{"compound": "BiMoO4F", "space_group": "C2/m", "system": "(001) face, Bi-terminated, with O2F beneath, from the bulk band edges", "method": "HSE06", "electron affinity [eV]": 2.91}